Calculated properties

Task: estimate the r2SCAN meta-GGA result for neutral W on the Mo site (site 2 of 3) in W7Mo5 in Cmmm (supercell size: 24 atoms, chemical potential limit: Mo-rich).
Answer: formation energy 0.00 eV

Task: estimate the MS0 result for a neutral As self-interstitial in ordered Ta0.5Nb0.5As1.25P0.75 in Cm (pure-element reservoirs, 36-atom supercell) (remark: doubtful: it includes the strain energy of another functional's geometry).
Answer: formation energy 4.22 eV

Q: What does r2SCAN meta-GGA give for a neutral Fe vacancy (site 2 of 2) in Fe6GaGe in P-6m2 (pure-element reservoirs, 24-atom supercell) (remark: doubtful: it includes the strain energy of another functional's geometry)?
A: The formation energy is 1.00 eV.

Q: What does GGA-PBEsol give for a neutral Zn vacancy (4-fold site) in ordered ZnGe0.5Si0.5N2 in Pm (pure-element reservoirs, 32-atom supercell)?
A: The formation energy is 4.25 eV.

Q: What does GAM give for a neutral C vacancy in TiTa2AlC2 in P6_3/mmc (pure-element reservoirs, 48-atom supercell) (remark: doubtful: it includes the strain energy of another functional's geometry)?
A: The formation energy is 0.72 eV.

Q: What does r2SCAN meta-GGA give for a neutral Ba vacancy in BaMg5Ga2 in Immm (pure-element reservoirs, 32-atom supercell)?
A: The formation energy is 3.13 eV.

Task: estimate the r2SCAN+SOC result for a neutral W vacancy (site 2 of 3) in ordered W0.75Mo0.25S0.25Se1.75 in Pm (pure-element reservoirs, 24-atom supercell) (remark: doubtful: it includes the strain energy of another functional's geometry).
Answer: formation energy 4.79 eV

Task: estimate the DFT-LDA result for a neutral Pt vacancy in ScHf2Pt2 in P4/mbm (pure-element reservoirs, 30-atom supercell) (remark: doubtful: it includes the strain energy of another functional's geometry).
Answer: formation energy 3.83 eV

Task: estimate the r2SCAN meta-GGA result for a neutral Se vacancy (site 1 of 5) in ordered Sn0.125Ge0.875Se0.875Te0.125 in Pmm2 (pure-element reservoirs, 32-atom supercell) (remark: doubtful: the cell's symmetry or starting geometry may have kept it from a lower structure).
Answer: formation energy 2.90 eV

Q: What does HSE06 hybrid DFT give for neutral Se on the S site in Y4N2S2Se in C2/m (pure-element reservoirs, 27-atom supercell) (remark: doubtful: it includes the strain energy of another functional's geometry)?
A: The formation energy is 0.25 eV.

Task: estimate the r2SCAN meta-GGA result for a neutral Te vacancy in CuAlSeTe in I2_12_12_1 (pure-element reservoirs, 32-atom supercell).
Answer: formation energy 3.08 eV

Q: What does MACE-MPA-0 (machine-learned potential) give for a neutral Te vacancy in ordered Mg0.5Hg0.5Te in P-4m2 (pure-element reservoirs, 32-atom supercell)?
A: The formation energy is 2.23 eV.

Q: What does BEEF-vdW give for a neutral Se-on-Sc antisite (next to 4 As and 2 Se) in Sc2AsSe in P4/mmm (32-atom cell, from the pure elements)?
A: The formation energy is 5.15 eV.

Q: What does r2SCAN meta-GGA give for the neutral O interstitial in Hf3TaSe8 in P-3m1 (pure-element reservoirs, 36-atom supercell) (remark: doubtful: it includes the strain energy of another functional's geometry)?
A: The formation energy is -1.41 eV.

Q: What does rVV10 give for the neutral H interstitial in Al2Se3 in P3m1 (supercell size: 45 atoms, chemical potential limit: Se-rich)?
A: The formation energy is 1.29 eV.

Task: estimate the r2SCAN+D3(BJ) result for a neutral I vacancy in LaF2I in R-3m (pure-element reservoirs, 32-atom supercell).
Answer: formation energy 3.89 eV

Q: What does HSE06 hybrid DFT give for neutral Zn on the Cd site in Cd2SnZn2Te5 in Cm (pure-element reservoirs, 30-atom supercell)?
A: The formation energy is 0.02 eV.

Q: What does PET-OMAD-S (machine-learned potential) give for a neutral Cu vacancy (site 2 of 3) in ordered SrCu2As0.5Sb1.5 in P-4m2 (pure-element reservoirs, 30-atom supercell)?
A: The formation energy is 0.32 eV.

Q: What does GGA-PBEsol give for a neutral Ni vacancy (13-fold site) in Ni3Au4 in I4/mmm (35-atom cell, Ni-rich)?
A: The formation energy is 0.76 eV.

Q: What does GGA-PBEsol give for a neutral Ga vacancy in TaMn4Ga in F-43m (pure-element reservoirs, 24-atom supercell)?
A: The formation energy is 3.30 eV.

Task: estimate the MACE-MPA-0 (machine-learned potential) result for a neutral Co vacancy in Mg2Ir5CoB2 in P4/mbm (pure-element reservoirs, 40-atom supercell).
Answer: formation energy 1.11 eV

Q: What does r2SCAN+D3(BJ)-ATM give for neutral Pd on the Ag site (next to 3 Ag, 8 Au and 1 Pd) in PdAu7Ag4 in P-1 (pure-element reservoirs, 24-atom supercell) (remark: doubtful: it includes the strain energy of another functional's geometry)?
A: The formation energy is -0.10 eV.

Q: What does AM05 give for a neutral Se vacancy (5-fold site) in La3Y3ScSe8 in R-3m (30-atom cell, from the pure elements) (remark: doubtful: it includes the strain energy of another functional's geometry)?
A: The formation energy is 4.62 eV.

Q: What does PET-MAD-S 1.6 (machine-learned potential) give for a neutral Pt vacancy (next to 4 Pt, 7 Zn and 1 Zr) in ZrPt6Zn5 in C2/m (36-atom cell, from the pure elements)?
A: The formation energy is 1.73 eV.

Task: estimate the HSE06+D3(BJ) result for neutral In on the Te site (site 1 of 2) in ordered InTe0.25Se0.5S0.25 in Pm (pure-element reservoirs, 32-atom supercell).
Answer: formation energy 2.47 eV

Q: What does r2SCAN+rVV10+SOC give for neutral Sn on the Zr site in HfZrSnN in P-6m2 (pure-element reservoirs, 32-atom supercell) (remark: doubtful: it includes the strain energy of another functional's geometry)?
A: The formation energy is 4.13 eV.

Q: What does r2SCAN meta-GGA give for a neutral K vacancy in RbKCaH4 in I4mm (pure-element reservoirs, 35-atom supercell)?
A: The formation energy is 3.66 eV.

Task: estimate the PET-MAD-S 1.6 (machine-learned potential) result for neutral Ta on the Nb site in ordered Ta0.8Nb0.2 in I4/m (supercell size: 25 atoms, chemical potential limit: Nb-rich).
Answer: formation energy 0.03 eV

Q: What does DFT-LDA give for a neutral Co vacancy in Co3Cu3S8 in R-3m (pure-element reservoirs, 28-atom supercell) (remark: doubtful: it includes the strain energy of another functional's geometry)?
A: The formation energy is 3.09 eV.

Q: What does PET-OMat-S (machine-learned potential) give for a neutral Na vacancy in K2NaBi in P6_3/mmc (pure-element reservoirs, 32-atom supercell)?
A: The formation energy is 1.03 eV.

Q: What does GGA-PBEsol give for neutral As on the Al site in ordered In0.75Al0.25As in P3m1 (pure-element reservoirs, 32-atom supercell)?
A: The formation energy is 1.69 eV.

Q: What does PBEsol+D3 give for a neutral Se vacancy in a sheet of In2S2Se (pure-element reservoirs, 35-atom supercell) (remark: doubtful: it includes the strain energy of another functional's geometry)?
A: The formation energy is 1.56 eV.